Relaxed structures from a DFT study of these cases:
- the reaction Ni* + Htfac(g) → Ni(tfac)* + H* (on O) (tfac = trifluoroacetylacetonate) at a top Ni atom (originally bonded to 5 O) on bare NiO(100)
- a top Ni atom (originally bonded to 5 O) carrying 1 tfac (the surface has 1 H on its O atoms; tfac = trifluoroacetylacetonate) on bare NiO(100)

They can include metastable forms and reference structures, such as a clean host or a free molecule. Learned potentials proposed many of the starting structures, and made any amorphous part.

A slab (C5F3H5Ni80O82), relaxed in r2SCAN+rVV10 with the first 64 atoms held:
175
Lattice="11.7531 0 0 2.9383 11.7208 0 0 0 27.5" pbc="T T F"
O 0 0.001 6
O 2.938 0.001 6
O 5.876 0.001 6
O 8.815 0.001 6
Ni 1.469 1.471 6.013
Ni 4.407 1.471 6.012
Ni 7.346 1.471 6.012
Ni 10.284 1.471 6.012
O 2.938 2.932 6
O 5.876 2.932 6
O 8.815 2.932 6
O 11.753 2.932 6
Ni 1.469 4.401 6.013
Ni 4.407 4.401 6.013
Ni 7.346 4.401 6.013
Ni 10.284 4.401 6.013
O 2.938 5.862 6
O 5.876 5.862 6
O 8.815 5.862 6
O 11.753 5.862 6
Ni 4.407 7.331 6.013
Ni 7.346 7.331 6.013
Ni 10.284 7.331 6.013
Ni 13.222 7.331 6.013
O 2.938 8.792 6
O 5.877 8.792 6
O 8.815 8.792 6
O 11.753 8.792 6
Ni 4.407 10.261 6.013
Ni 7.346 10.261 6.013
Ni 10.284 10.261 6.013
Ni 13.222 10.261 6.013
Ni 2.938 2.915 8.049
Ni 5.877 2.915 8.049
Ni 8.815 2.915 8.049
Ni 11.753 2.915 8.049
Ni 2.938 5.845 8.049
Ni 5.877 5.845 8.049
Ni 8.815 5.845 8.049
Ni 11.753 5.845 8.049
Ni 2.938 8.775 8.049
Ni 5.877 8.775 8.049
Ni 8.815 8.775 8.049
Ni 11.753 8.775 8.049
Ni 2.938 11.705 8.049
Ni 5.876 11.705 8.049
Ni 8.815 11.705 8.049
Ni 11.753 11.705 8.049
O 1.469 1.448 8.062
O 4.407 1.448 8.061
O 7.346 1.448 8.061
O 10.284 1.448 8.062
O 1.469 4.378 8.062
O 4.407 4.378 8.062
O 7.346 4.378 8.062
O 10.284 4.378 8.062
O 4.407 7.308 8.062
O 7.346 7.308 8.062
O 10.284 7.308 8.062
O 13.222 7.308 8.062
O 4.407 10.238 8.062
O 7.346 10.238 8.062
O 10.284 10.238 8.062
O 13.222 10.238 8.062
Ni 1.468 1.442 10.129
Ni 4.409 1.443 10.127
Ni 7.346 1.441 10.129
Ni 10.284 1.441 10.131
O 2.94 2.907 10.127
O 5.878 2.907 10.127
O 8.815 2.904 10.128
O 11.752 2.904 10.128
Ni 1.469 4.371 10.131
Ni 4.408 4.372 10.131
Ni 7.346 4.372 10.13
Ni 10.284 4.371 10.129
O 2.939 5.841 10.133
O 5.874 5.838 10.134
O 8.813 5.836 10.128
O 11.755 5.839 10.132
Ni 4.41 7.3 10.142
Ni 7.345 7.302 10.131
Ni 10.284 7.301 10.129
Ni 13.22 7.298 10.139
O 2.936 8.766 10.139
O 5.874 8.766 10.133
O 8.816 8.767 10.128
O 11.758 8.767 10.133
Ni 4.409 10.232 10.129
Ni 7.346 10.23 10.129
Ni 10.284 10.231 10.13
Ni 13.22 10.235 10.137
O 2.936 11.693 10.131
O 5.875 11.696 10.128
O 8.816 11.697 10.127
O 11.754 11.695 10.133
O 1.472 1.431 12.193
O 4.413 1.435 12.192
O 7.346 1.435 12.197
O 10.28 1.431 12.201
Ni 2.94 2.9 12.206
Ni 5.878 2.901 12.21
Ni 8.814 2.897 12.21
Ni 11.751 2.895 12.209
O 1.46 4.358 12.196
O 4.414 4.361 12.199
O 7.347 4.364 12.196
O 10.28 4.361 12.194
Ni 2.939 5.827 12.211
Ni 5.875 5.83 12.216
Ni 8.813 5.826 12.209
Ni 11.752 5.824 12.21
O 4.401 7.308 12.24
O 7.349 7.296 12.2
O 10.281 7.293 12.19
O 13.232 7.303 12.241
Ni 2.931 8.754 12.187
Ni 5.877 8.754 12.222
Ni 8.815 8.758 12.208
Ni 11.757 8.756 12.214
O 4.397 10.213 12.202
O 7.348 10.229 12.196
O 10.283 10.229 12.196
O 13.23 10.221 12.233
Ni 2.938 11.689 12.216
Ni 5.884 11.695 12.199
Ni 8.817 11.691 12.209
Ni 11.751 11.69 12.215
Ni 1.473 1.428 14.244
Ni 4.417 1.426 14.244
Ni 7.341 1.423 14.249
O 2.943 2.873 14.243
Ni 7.347 4.341 14.249
Ni 10.274 4.333 14.244
O 2.925 5.786 14.22
O 11.715 5.788 14.248
Ni 10.269 7.268 14.232
O 11.736 8.741 14.232
Ni 7.365 10.208 14.247
Ni 10.275 10.205 14.241
Ni 4.487 10.269 14.231
O 5.901 11.694 14.249
Ni 10.287 1.421 14.251
O 5.881 2.882 14.259
O 8.813 2.881 14.261
O 11.746 2.875 14.258
Ni 1.468 4.329 14.255
Ni 4.407 4.344 14.261
O 5.902 5.799 14.251
O 8.812 5.812 14.261
Ni 13.161 7.208 14.339
Ni 7.351 7.274 14.25
O 3.011 8.746 14.341
O 8.82 8.742 14.261
O 5.899 8.765 14.262
Ni 13.176 10.273 14.32
O 2.958 11.678 14.254
O 8.819 11.676 14.261
O 11.732 11.694 14.263
Ni 4.457 7.229 14.356
H 2.883 8.932 15.315
O 3.882 7.361 16.434
O 13.606 9.624 16.386
F 1.877 4.528 16.668
F 4.049 4.716 16.661
C 2.808 6.784 16.69
C 13.243 7.299 16.739
C 12.859 8.677 16.755
H 11.174 9.977 16.868
H 10.755 8.24 17.001
C 2.916 5.292 17.103
H 12.481 6.599 17.058
C 11.485 9.008 17.26
F 2.924 5.191 18.439
H 11.52 9.079 18.352

A slab (C5F3H5Ni80O82), relaxed in r2SCAN+rVV10 with the first 64 atoms held:
175
Lattice="11.7531 0 0 2.9383 11.7208 0 0 0 27.5" pbc="T T F"
O 0 0.001 6
O 2.938 0.001 6
O 5.876 0.001 6
O 8.815 0.001 6
Ni 1.469 1.471 6.013
Ni 4.407 1.471 6.012
Ni 7.346 1.471 6.012
Ni 10.284 1.471 6.012
O 2.938 2.932 6
O 5.876 2.932 6
O 8.815 2.932 6
O 11.753 2.932 6
Ni 1.469 4.401 6.013
Ni 4.407 4.401 6.013
Ni 7.346 4.401 6.013
Ni 10.284 4.401 6.013
O 2.938 5.862 6
O 5.876 5.862 6
O 8.815 5.862 6
O 11.753 5.862 6
Ni 4.407 7.331 6.013
Ni 7.346 7.331 6.013
Ni 10.284 7.331 6.013
Ni 13.222 7.331 6.013
O 2.938 8.792 6
O 5.877 8.792 6
O 8.815 8.792 6
O 11.753 8.792 6
Ni 4.407 10.261 6.013
Ni 7.346 10.261 6.013
Ni 10.284 10.261 6.013
Ni 13.222 10.261 6.013
Ni 2.938 2.915 8.049
Ni 5.877 2.915 8.049
Ni 8.815 2.915 8.049
Ni 11.753 2.915 8.049
Ni 2.938 5.845 8.049
Ni 5.877 5.845 8.049
Ni 8.815 5.845 8.049
Ni 11.753 5.845 8.049
Ni 2.938 8.775 8.049
Ni 5.877 8.775 8.049
Ni 8.815 8.775 8.049
Ni 11.753 8.775 8.049
Ni 2.938 11.705 8.049
Ni 5.876 11.705 8.049
Ni 8.815 11.705 8.049
Ni 11.753 11.705 8.049
O 1.469 1.448 8.062
O 4.407 1.448 8.061
O 7.346 1.448 8.061
O 10.284 1.448 8.062
O 1.469 4.378 8.062
O 4.407 4.378 8.062
O 7.346 4.378 8.062
O 10.284 4.378 8.062
O 4.407 7.308 8.062
O 7.346 7.308 8.062
O 10.284 7.308 8.062
O 13.222 7.308 8.062
O 4.407 10.238 8.062
O 7.346 10.238 8.062
O 10.284 10.238 8.062
O 13.222 10.238 8.062
Ni 1.469 1.441 10.13
Ni 4.407 1.441 10.128
Ni 7.344 1.441 10.128
Ni 10.284 1.441 10.128
O 2.938 2.906 10.128
O 5.877 2.907 10.126
O 8.815 2.905 10.125
O 11.754 2.905 10.127
Ni 1.47 4.371 10.129
Ni 4.406 4.371 10.13
Ni 7.345 4.372 10.127
Ni 10.284 4.371 10.127
O 2.937 5.843 10.132
O 5.872 5.839 10.129
O 8.815 5.836 10.125
O 11.756 5.842 10.132
Ni 4.41 7.3 10.14
Ni 7.345 7.304 10.133
Ni 10.284 7.303 10.13
Ni 13.222 7.302 10.135
O 2.94 8.769 10.141
O 5.871 8.766 10.135
O 8.817 8.766 10.129
O 11.761 8.768 10.134
Ni 4.41 10.234 10.141
Ni 7.345 10.23 10.131
Ni 10.283 10.23 10.13
Ni 13.222 10.232 10.135
O 2.937 11.691 10.131
O 5.871 11.695 10.132
O 8.815 11.697 10.127
O 11.755 11.693 10.131
O 1.47 1.436 12.197
O 4.409 1.439 12.19
O 7.345 1.434 12.194
O 10.275 1.435 12.189
Ni 2.937 2.898 12.211
Ni 5.876 2.901 12.207
Ni 8.812 2.899 12.206
Ni 11.752 2.896 12.208
O 1.462 4.365 12.192
O 4.405 4.362 12.196
O 7.348 4.359 12.187
O 10.287 4.363 12.189
Ni 2.939 5.826 12.218
Ni 5.878 5.828 12.204
Ni 8.815 5.827 12.203
Ni 11.752 5.827 12.207
O 4.387 7.304 12.243
O 7.35 7.293 12.198
O 10.29 7.296 12.196
O 13.243 7.322 12.225
Ni 2.956 8.755 12.19
Ni 5.874 8.757 12.226
Ni 8.812 8.757 12.211
Ni 11.752 8.759 12.222
O 4.39 10.21 12.245
O 7.349 10.231 12.193
O 10.286 10.228 12.197
O 13.24 10.2 12.226
Ni 2.937 11.689 12.213
Ni 5.876 11.688 12.212
Ni 8.813 11.69 12.21
Ni 11.749 11.689 12.205
Ni 1.461 1.421 14.249
Ni 4.414 1.424 14.241
Ni 7.335 1.422 14.246
Ni 10.277 1.432 14.241
Ni 1.469 4.332 14.245
Ni 7.351 4.34 14.243
Ni 10.277 4.339 14.241
O 2.915 5.795 14.246
O 5.903 5.777 14.218
O 8.828 5.8 14.236
Ni 10.267 7.273 14.246
O 5.896 8.748 14.232
Ni 7.347 10.198 14.245
Ni 10.263 10.204 14.248
O 5.905 11.708 14.241
O 14.654 11.706 14.226
O 2.938 2.883 14.261
O 5.877 2.883 14.256
O 8.81 2.881 14.256
O 11.751 2.887 14.256
Ni 4.407 4.344 14.252
O 11.737 5.803 14.252
Ni 4.464 7.21 14.34
Ni 13.165 7.217 14.267
Ni 7.355 7.263 14.267
O 8.816 8.743 14.257
O 11.738 8.746 14.273
Ni 13.159 10.27 14.272
O 8.813 11.676 14.261
O 11.73 11.687 14.252
Ni 4.443 10.29 14.35
O 2.815 8.749 14.517
H 3.097 8.758 15.458
O 4.374 7.444 16.351
O 4.191 10.28 16.356
F 7.438 6.665 16.65
H 3.111 0.365 16.868
C 5.357 7.739 17.078
F 5.772 5.382 17.205
C 5.15 10.199 17.174
C 6.309 6.578 17.429
C 5.741 8.981 17.57
C 5.695 11.489 17.716
H 1.943 0.331 18.18
H 6.578 9.015 18.254
H 6.503 11.352 18.432
F 6.735 6.61 18.699

A slab (C5F3H5Ni80O82), relaxed in r2SCAN+rVV10 with the first 64 atoms held:
175
Lattice="11.7531 0 0 2.9383 11.7208 0 0 0 27.5" pbc="T T F"
O 0 0.001 6
O 2.938 0.001 6
O 5.876 0.001 6
O 8.815 0.001 6
Ni 1.469 1.471 6.013
Ni 4.407 1.471 6.012
Ni 7.346 1.471 6.012
Ni 10.284 1.471 6.012
O 2.938 2.932 6
O 5.876 2.932 6
O 8.815 2.932 6
O 11.753 2.932 6
Ni 1.469 4.401 6.013
Ni 4.407 4.401 6.013
Ni 7.346 4.401 6.013
Ni 10.284 4.401 6.013
O 2.938 5.862 6
O 5.876 5.862 6
O 8.815 5.862 6
O 11.753 5.862 6
Ni 4.407 7.331 6.013
Ni 7.346 7.331 6.013
Ni 10.284 7.331 6.013
Ni 13.222 7.331 6.013
O 2.938 8.792 6
O 5.877 8.792 6
O 8.815 8.792 6
O 11.753 8.792 6
Ni 4.407 10.261 6.013
Ni 7.346 10.261 6.013
Ni 10.284 10.261 6.013
Ni 13.222 10.261 6.013
Ni 2.938 2.915 8.049
Ni 5.877 2.915 8.049
Ni 8.815 2.915 8.049
Ni 11.753 2.915 8.049
Ni 2.938 5.845 8.049
Ni 5.877 5.845 8.049
Ni 8.815 5.845 8.049
Ni 11.753 5.845 8.049
Ni 2.938 8.775 8.049
Ni 5.877 8.775 8.049
Ni 8.815 8.775 8.049
Ni 11.753 8.775 8.049
Ni 2.938 11.705 8.049
Ni 5.876 11.705 8.049
Ni 8.815 11.705 8.049
Ni 11.753 11.705 8.049
O 1.469 1.448 8.062
O 4.407 1.448 8.061
O 7.346 1.448 8.061
O 10.284 1.448 8.062
O 1.469 4.378 8.062
O 4.407 4.378 8.062
O 7.346 4.378 8.062
O 10.284 4.378 8.062
O 4.407 7.308 8.062
O 7.346 7.308 8.062
O 10.284 7.308 8.062
O 13.222 7.308 8.062
O 4.407 10.238 8.062
O 7.346 10.238 8.062
O 10.284 10.238 8.062
O 13.222 10.238 8.062
Ni 1.468 1.442 10.131
Ni 4.406 1.442 10.128
Ni 7.346 1.441 10.127
Ni 10.286 1.441 10.13
O 2.938 2.906 10.128
O 5.879 2.907 10.124
O 8.817 2.904 10.126
O 11.754 2.906 10.129
Ni 1.47 4.373 10.131
Ni 4.406 4.372 10.131
Ni 7.347 4.372 10.128
Ni 10.284 4.372 10.129
O 2.937 5.842 10.134
O 5.873 5.84 10.13
O 8.814 5.836 10.127
O 11.754 5.841 10.131
Ni 4.41 7.299 10.14
Ni 7.346 7.303 10.131
Ni 10.284 7.303 10.13
Ni 13.22 7.299 10.14
O 2.939 8.767 10.141
O 5.871 8.767 10.134
O 8.816 8.767 10.128
O 11.761 8.768 10.131
Ni 4.407 10.232 10.137
Ni 7.345 10.231 10.129
Ni 10.284 10.232 10.128
Ni 13.223 10.232 10.135
O 2.937 11.691 10.135
O 5.87 11.694 10.133
O 8.813 11.698 10.125
O 11.758 11.694 10.131
O 1.47 1.432 12.199
O 4.405 1.435 12.191
O 7.351 1.432 12.189
O 10.285 1.432 12.199
Ni 2.94 2.902 12.21
Ni 5.878 2.899 12.201
Ni 8.815 2.897 12.207
Ni 11.753 2.9 12.211
O 1.463 4.361 12.193
O 4.409 4.36 12.197
O 7.353 4.36 12.189
O 10.281 4.363 12.191
Ni 2.939 5.828 12.221
Ni 5.878 5.826 12.204
Ni 8.815 5.83 12.211
Ni 11.752 5.829 12.21
O 4.395 7.312 12.244
O 7.349 7.297 12.196
O 10.282 7.297 12.196
O 13.234 7.309 12.244
Ni 2.938 8.734 12.19
Ni 5.876 8.758 12.223
Ni 8.814 8.761 12.208
Ni 11.752 8.76 12.214
O 4.38 10.204 12.231
O 7.344 10.232 12.193
O 10.282 10.235 12.189
O 13.25 10.207 12.227
Ni 2.939 11.691 12.224
Ni 5.877 11.691 12.207
Ni 8.814 11.694 12.206
Ni 11.753 11.69 12.205
Ni 1.472 1.436 14.25
Ni 4.416 1.425 14.244
Ni 7.341 1.423 14.242
Ni 10.286 1.434 14.25
O 5.888 2.873 14.234
Ni 1.479 4.346 14.245
Ni 7.353 4.341 14.243
Ni 10.276 4.342 14.241
O 2.936 5.791 14.229
O 5.916 5.788 14.218
O 11.718 5.789 14.24
Ni 10.275 7.283 14.247
O 5.895 8.769 14.249
O 11.725 8.782 14.228
Ni 7.358 10.208 14.244
Ni 10.268 10.211 14.24
O 2.942 2.88 14.257
O 8.815 2.882 14.258
O 11.755 2.89 14.262
Ni 4.421 4.339 14.265
O 8.817 5.816 14.259
Ni 4.478 7.221 14.341
Ni 13.147 7.238 14.344
Ni 7.352 7.275 14.252
O 8.812 8.743 14.256
Ni 4.464 10.269 14.275
Ni 13.164 10.27 14.272
O 2.938 11.696 14.277
O 5.89 11.693 14.253
O 8.814 11.681 14.256
O 11.742 11.696 14.252
O 2.939 8.867 14.518
H 2.915 8.581 15.458
O 4.274 7.312 16.354
O 13.205 7.494 16.353
F 5.061 4.257 16.67
H 11.426 5.587 16.809
C 3.984 6.336 17.092
F 6.343 5.927 17.213
C 13.279 6.531 17.168
C 5.148 5.388 17.444
C 2.743 5.953 17.587
C 11.985 5.962 17.674
H 11.388 6.766 18.11
H 2.708 5.118 18.273
H 12.117 5.163 18.401
F 5.121 4.969 18.716

A slab (C5F3H5Ni80O82), relaxed in r2SCAN+rVV10 with the first 64 atoms held:
175
Lattice="11.7531 0 0 2.9383 11.7208 0 0 0 27.5" pbc="T T F"
O 0 0.001 6
O 2.938 0.001 6
O 5.876 0.001 6
O 8.815 0.001 6
Ni 1.469 1.471 6.013
Ni 4.407 1.471 6.012
Ni 7.346 1.471 6.012
Ni 10.284 1.471 6.012
O 2.938 2.932 6
O 5.876 2.932 6
O 8.815 2.932 6
O 11.753 2.932 6
Ni 1.469 4.401 6.013
Ni 4.407 4.401 6.013
Ni 7.346 4.401 6.013
Ni 10.284 4.401 6.013
O 2.938 5.862 6
O 5.876 5.862 6
O 8.815 5.862 6
O 11.753 5.862 6
Ni 4.407 7.331 6.013
Ni 7.346 7.331 6.013
Ni 10.284 7.331 6.013
Ni 13.222 7.331 6.013
O 2.938 8.792 6
O 5.877 8.792 6
O 8.815 8.792 6
O 11.753 8.792 6
Ni 4.407 10.261 6.013
Ni 7.346 10.261 6.013
Ni 10.284 10.261 6.013
Ni 13.222 10.261 6.013
Ni 2.938 2.915 8.049
Ni 5.877 2.915 8.049
Ni 8.815 2.915 8.049
Ni 11.753 2.915 8.049
Ni 2.938 5.845 8.049
Ni 5.877 5.845 8.049
Ni 8.815 5.845 8.049
Ni 11.753 5.845 8.049
Ni 2.938 8.775 8.049
Ni 5.877 8.775 8.049
Ni 8.815 8.775 8.049
Ni 11.753 8.775 8.049
Ni 2.938 11.705 8.049
Ni 5.876 11.705 8.049
Ni 8.815 11.705 8.049
Ni 11.753 11.705 8.049
O 1.469 1.448 8.062
O 4.407 1.448 8.061
O 7.346 1.448 8.061
O 10.284 1.448 8.062
O 1.469 4.378 8.062
O 4.407 4.378 8.062
O 7.346 4.378 8.062
O 10.284 4.378 8.062
O 4.407 7.308 8.062
O 7.346 7.308 8.062
O 10.284 7.308 8.062
O 13.222 7.308 8.062
O 4.407 10.238 8.062
O 7.346 10.238 8.062
O 10.284 10.238 8.062
O 13.222 10.238 8.062
Ni 1.469 1.441 10.132
Ni 4.407 1.441 10.131
Ni 7.346 1.442 10.129
Ni 10.285 1.442 10.13
O 2.938 2.911 10.133
O 5.874 2.909 10.131
O 8.816 2.907 10.127
O 11.755 2.909 10.133
Ni 1.467 4.37 10.142
Ni 4.409 4.369 10.139
Ni 7.346 4.372 10.129
Ni 10.285 4.372 10.131
O 2.94 5.836 10.139
O 5.872 5.837 10.132
O 8.815 5.837 10.128
O 11.756 5.836 10.132
Ni 4.409 7.305 10.137
Ni 7.345 7.301 10.13
Ni 10.284 7.3 10.13
Ni 13.221 7.302 10.129
O 2.938 8.763 10.13
O 5.875 8.766 10.131
O 8.815 8.767 10.126
O 11.754 8.765 10.128
Ni 4.407 10.232 10.131
Ni 7.345 10.232 10.129
Ni 10.283 10.233 10.127
Ni 13.223 10.232 10.129
O 2.938 11.696 10.128
O 5.876 11.696 10.127
O 8.816 11.697 10.126
O 11.754 11.696 10.127
O 1.463 1.429 12.199
O 4.416 1.429 12.196
O 7.35 1.433 12.193
O 10.283 1.433 12.196
Ni 2.937 2.896 12.211
Ni 5.878 2.895 12.21
Ni 8.818 2.896 12.209
Ni 11.756 2.899 12.216
O 1.476 4.378 12.24
O 4.398 4.372 12.241
O 7.35 4.362 12.19
O 10.282 4.366 12.2
Ni 2.945 5.824 12.187
Ni 5.872 5.826 12.214
Ni 8.815 5.829 12.208
Ni 11.753 5.823 12.222
O 4.399 7.291 12.232
O 7.347 7.299 12.195
O 10.283 7.298 12.196
O 13.232 7.284 12.202
Ni 2.939 8.759 12.216
Ni 5.878 8.761 12.214
Ni 8.814 8.761 12.209
Ni 11.746 8.763 12.2
O 4.406 10.222 12.199
O 7.348 10.224 12.194
O 10.284 10.226 12.194
O 13.217 10.223 12.195
Ni 2.938 11.688 12.211
Ni 5.876 11.689 12.208
Ni 8.816 11.689 12.208
Ni 11.754 11.689 12.208
Ni 7.355 1.405 14.244
Ni 10.284 1.412 14.248
O 2.952 2.855 14.22
O 5.915 2.859 14.249
Ni 7.36 4.338 14.231
Ni 10.28 4.344 14.25
O 5.894 5.811 14.232
Ni 7.354 7.275 14.24
Ni 10.265 7.277 14.247
Ni 13.143 7.339 14.232
Ni 4.404 10.216 14.249
Ni 7.349 10.213 14.246
Ni 10.276 10.213 14.245
Ni 13.221 10.22 14.247
O 5.874 11.661 14.245
Ni 1.47 1.412 14.261
Ni 4.408 1.398 14.255
O 8.818 2.882 14.261
O 11.728 2.869 14.251
Ni 4.468 4.279 14.339
O 2.866 5.816 14.341
O 8.81 5.812 14.261
O 11.731 5.835 14.263
Ni 4.454 7.344 14.319
O 2.919 8.749 14.255
O 8.812 8.745 14.262
O 5.898 8.763 14.261
O 11.731 8.765 14.251
O 2.935 11.671 14.259
O 8.821 11.668 14.258
O 11.753 11.674 14.259
Ni 1.421 4.299 14.356
H 2.994 6.002 15.314
O 1.997 4.431 16.434
O 4.024 6.695 16.385
F 4.003 1.599 16.668
F 1.831 1.786 16.662
C 3.07 3.855 16.69
C 4.389 4.37 16.737
C 4.771 5.749 16.754
H 6.449 7.057 16.878
H 6.878 5.32 16.983
C 2.963 2.363 17.103
H 5.152 3.67 17.055
C 6.145 6.081 17.258
F 2.956 2.263 18.439
H 6.116 6.134 18.35

A slab (C5F3H5Ni80O82), relaxed in r2SCAN+rVV10 with the first 64 atoms held:
175
Lattice="11.7531 0 0 2.9383 11.7208 0 0 0 27.5" pbc="T T F"
O 0 0.001 6
O 2.938 0.001 6
O 5.876 0.001 6
O 8.815 0.001 6
Ni 1.469 1.471 6.013
Ni 4.407 1.471 6.012
Ni 7.346 1.471 6.012
Ni 10.284 1.471 6.012
O 2.938 2.932 6
O 5.876 2.932 6
O 8.815 2.932 6
O 11.753 2.932 6
Ni 1.469 4.401 6.013
Ni 4.407 4.401 6.013
Ni 7.346 4.401 6.013
Ni 10.284 4.401 6.013
O 2.938 5.862 6
O 5.876 5.862 6
O 8.815 5.862 6
O 11.753 5.862 6
Ni 4.407 7.331 6.013
Ni 7.346 7.331 6.013
Ni 10.284 7.331 6.013
Ni 13.222 7.331 6.013
O 2.938 8.792 6
O 5.877 8.792 6
O 8.815 8.792 6
O 11.753 8.792 6
Ni 4.407 10.261 6.013
Ni 7.346 10.261 6.013
Ni 10.284 10.261 6.013
Ni 13.222 10.261 6.013
Ni 2.938 2.915 8.049
Ni 5.877 2.915 8.049
Ni 8.815 2.915 8.049
Ni 11.753 2.915 8.049
Ni 2.938 5.845 8.049
Ni 5.877 5.845 8.049
Ni 8.815 5.845 8.049
Ni 11.753 5.845 8.049
Ni 2.938 8.775 8.049
Ni 5.877 8.775 8.049
Ni 8.815 8.775 8.049
Ni 11.753 8.775 8.049
Ni 2.938 11.705 8.049
Ni 5.876 11.705 8.049
Ni 8.815 11.705 8.049
Ni 11.753 11.705 8.049
O 1.469 1.448 8.062
O 4.407 1.448 8.061
O 7.346 1.448 8.061
O 10.284 1.448 8.062
O 1.469 4.378 8.062
O 4.407 4.378 8.062
O 7.346 4.378 8.062
O 10.284 4.378 8.062
O 4.407 7.308 8.062
O 7.346 7.308 8.062
O 10.284 7.308 8.062
O 13.222 7.308 8.062
O 4.407 10.238 8.062
O 7.346 10.238 8.062
O 10.284 10.238 8.062
O 13.222 10.238 8.062
Ni 1.471 1.442 10.129
Ni 4.408 1.44 10.131
Ni 7.345 1.44 10.13
Ni 10.282 1.442 10.127
O 2.938 2.905 10.129
O 5.876 2.906 10.128
O 8.815 2.907 10.127
O 11.754 2.906 10.127
Ni 1.47 4.371 10.129
Ni 4.408 4.371 10.129
Ni 7.345 4.371 10.128
Ni 10.284 4.372 10.128
O 2.94 5.837 10.132
O 5.877 5.841 10.131
O 8.814 5.84 10.131
O 11.755 5.835 10.128
Ni 4.404 7.299 10.136
Ni 7.348 7.3 10.139
Ni 10.285 7.303 10.132
Ni 13.223 7.303 10.13
O 2.942 8.768 10.131
O 5.878 8.766 10.139
O 8.81 8.767 10.134
O 11.752 8.766 10.128
Ni 4.407 10.234 10.129
Ni 7.347 10.234 10.142
Ni 10.283 10.232 10.132
Ni 13.221 10.232 10.128
O 2.942 11.698 10.127
O 5.876 11.693 10.133
O 8.812 11.695 10.134
O 11.754 11.698 10.128
O 1.467 1.436 12.197
O 4.407 1.437 12.201
O 7.345 1.438 12.195
O 10.284 1.438 12.193
Ni 2.939 2.897 12.21
Ni 5.877 2.897 12.209
Ni 8.815 2.898 12.207
Ni 11.753 2.899 12.208
O 1.47 4.362 12.195
O 4.404 4.362 12.194
O 7.35 4.362 12.189
O 10.287 4.362 12.192
Ni 2.937 5.826 12.212
Ni 5.877 5.829 12.209
Ni 8.818 5.828 12.209
Ni 11.756 5.828 12.21
O 4.409 7.301 12.229
O 7.334 7.3 12.239
O 10.29 7.287 12.196
O 13.226 7.293 12.198
Ni 5.876 8.747 12.186
Ni 2.938 8.759 12.216
Ni 8.812 8.758 12.216
Ni 11.754 8.76 12.207
O 4.42 10.218 12.202
O 7.329 10.216 12.241
O 10.288 10.229 12.2
O 13.226 10.232 12.192
Ni 2.933 11.696 12.199
Ni 5.882 11.689 12.222
Ni 8.813 11.685 12.218
Ni 11.751 11.691 12.211
Ni 1.467 1.435 14.249
Ni 7.349 1.416 14.247
Ni 10.275 1.422 14.245
Ni 1.465 4.343 14.249
Ni 4.409 4.337 14.24
Ni 7.351 4.332 14.231
Ni 10.294 4.34 14.244
O 5.88 5.795 14.228
O 8.842 5.778 14.247
Ni 13.218 7.28 14.249
O 8.843 8.731 14.222
O 11.769 8.745 14.244
Ni 13.21 10.208 14.243
Ni 4.348 10.289 14.232
Ni 4.408 1.422 14.252
O 2.94 2.89 14.262
O 5.878 2.887 14.261
O 8.816 2.883 14.259
O 11.752 2.885 14.259
O 2.918 5.795 14.26
O 11.763 5.809 14.259
Ni 4.351 7.227 14.312
Ni 7.413 7.217 14.339
Ni 10.305 7.277 14.256
O 2.941 8.764 14.251
O 5.877 8.818 14.342
Ni 10.29 10.207 14.262
O 5.856 11.702 14.263
O 8.83 11.7 14.251
O 11.755 11.68 14.258
O 14.67 11.697 14.25
Ni 7.392 10.264 14.361
H 5.69 8.689 15.315
O 5.008 7.665 16.39
O 7.269 9.699 16.433
C 7.335 7.307 16.733
F 10.104 7.696 16.674
C 7.847 8.626 16.689
F 9.916 9.867 16.655
C 5.957 6.921 16.755
H 4.663 5.231 16.868
H 6.401 4.818 17
H 8.037 6.545 17.05
C 9.339 8.736 17.103
C 5.631 5.546 17.259
H 5.561 5.581 18.351
F 9.438 8.753 18.439
